DFT results

| crystal | symmetry | system | theory | remark | density of states within about 0.2 eV of the Fermi energy [states/eV per atom] |
|---|---|---|---|---|---|
| NiMo₃ | Pm-3m, cubic | in the unit cell of Fe₃Ni | PW91 | doubtful | 0.533 |